DFT results

We ran r2SCAN meta-GGA on Zr2RhZn (Fm-3m) and found that its enthalpy of formation is -0.48 eV/atom.